Simulation summary

Task: estimate the MACE-MPA-0 (machine-learned potential) result for AlGaAs2 (space group Cm).
Answer: mixing energy relative to GaAs and AlAs in the P63mc structure -1.861 meV atom⁻¹

Q: What does SCAN give for AlGa3As4 (space group Cm) (remark: doubtful: it includes the strain energy of another functional's geometry)?
A: The mixing energy relative to GaAs and AlAs in the P63mc structure is 2.609 meV atom⁻¹.